Calculated properties

Compound, Space group, System, Functional, Remark, Result
AlN, P63mc, "Be on Al's site at the I2 stacking fault on (0001), charge -1", DFT-r2SCAN, -, QTAIM charge of Be in the site adjacent to the fault plane 1.73 e; shortest interatomic distance from Be at the site adjacent to the fault plane (closest site) 1.841 angstrom; beryllium Bader net charge away from the fault (bulk-like site) 1.74 e; dNN(Be) far from the fault 1.823 angstrom
"Si(111), with one H on each top Si atom", -, "band of the scissor of CH2 bonded to C and N (mixed with the antisymmetric deformation of CH3 bonded to C; 2 modes per cell) at the reacting site after the step Si-H* + Hf(NEtMe)4 → Si-Hf(NEtMe)3* + HNEtMe, 1.2 nm² cell", r2SCAN+rVV10, "not checked against measurements; this method's intensities are noisy on Si and Ge, and weak ones by twofold or more; the product may have lower forms", IIR per cell (E ⊥ surface) 1.3 km/mol
Ti at the coincidence-site interface formed by Cu(111) and 3C-SiC(-1-1-1) with C termination, -, "area per solute 0.72 nm², supercell with 13:9 surface cells, rotation angle 13.9°, in-plane strains in SiC of -1.4% and -1.4%", DFT-r2SCAN, "not checked against measurements; an idealized interface, with no sites tried inside the SiC", min E_seg vs. substitutional solute in bulk Cu (E_seg < 0: segregation favored) -1.97 eV
gaseous TiH2, -, name: titanium dihydride, r2SCAN-D4//ωB97X-D3(BJ), not checked against measurements; a ground state's spin is unsure, electron affinity (adiabatic) 0.68 eV